Calculated properties

cubic MgRh4Sr (F-43m, no. 216) / HSE06 / computed energy band gap: 0.00 eV